Calculations on Mg3La2Pd2 (C2/m) with PBEsol yield a lowest zone-centre optic mode frequency (negative when imaginary) of 62.61 cm^-1. Calculations on Ga2AlIn3N6 (P1, triclinic) with PBEsol yield an effective mass of electrons of 0.09 m0. With AM05, we obtain for a neutral strontium monovacancy in SrCaPI (R3m, rhombohedral) (28-atom cell, from the pure elements) (remark: doubtful: it includes the strain energy of another functional's geometry) a defect formation enthalpy ΔH_f of 5.06 eV. With WC, we obtain for a (001) film of Ta3GeSi5 (about 13 Å thick ({0001} on the underlying hexagonal axes)) an average DOS within approximately ±0.2 eV of the Fermi level of 0.633 states/eV per atom. With LDA, we obtain for BaSr3SnS5 (Cm, monoclinic) a harmonic average of the effective mass of holes over crystal directions of 0.363 m0. Calculations on ScPtAg (P4/nmm, tetragonal) with r2SCAN+SOC yield an average DOS within approximately ±0.2 eV of the Fermi level of 0.506 states/eV per atom. Calculations on a manganese substitutional on arsenic (6-fold site) in diarsenic triselenide (C2/m, monoclinic) (1 in 12) with r2SCAN+rVV10 yield a substitution energy E_sub of -1.54 eV. Calculations on GdGa2(11-20) (P6/mmm, hexagonal) (4.2 Å film) with HSE12s yield a vacuum work function of 3.98 eV.